Ca8 Cd1 Si4 Zn3 (Pm-3m) by HSE06 hybrid DFT → calculated band gap 0.00 eV